Within PET-OMat-S (machine-learned potential), Lu6TaO12 [R-3] (-1% biaxial strain in the (0001) plane) is found to have a volume of 12.7 Å³ per atom.
AuAg2SnBi [P3m1, #156] was studied in DFT-PBEsol, where its volume equals 23.5 Å³ per atom.
Within r2SCAN+D3(BJ), C6H12N2PdS4 [P-1, #2] ((100) in-plane biaxial strain of -2%) is found to have a volume of 10.8 Å³ per atom.
Mg2Zn3S2O3 [P1] was studied in DFT-HSE06, where its volume equals 14.9 Å³ per atom.
Ti3Fe4 [I4/mmm, #139] was studied in DFT-PBEsol (remark: doubtful), where its volume equals 12.7 Å³ per atom.
PtAu2Fe4 [Cmmm, #65] was studied in PET-OMat-S (machine-learned potential), where its volume equals 14.6 Å³ per atom.
Nb5Mo [P-3m1, #164] was studied in DFT-PBEsol, where its volume equals 17.1 Å³ per atom.
Ga7P2Bi2Sb3 [R3m] (at 6 GPa) was studied in PET-MAD-S 1.6 (machine-learned potential), where its volume equals 24.8 Å³ per atom.
Within vdW-DF-C09, CoIr3 [Pm-3m, #221] ((001) in-plane biaxial strain of +1.2%) is found to have a volume of 13.4 Å³ per atom.
Within DFT-r2SCAN, GeHf6C6Sn [R3m, #160] is found to have a volume of 17.0 Å³ per atom.
Within DFT-HSE06, Al3PAs2 [I-4m2, #119] is found to have a volume of 22.0 Å³ per atom.
Within PET-OMat-S (machine-learned potential), NbSi5CGe5 [P3m1] is found to have a volume of 20.1 Å³ per atom.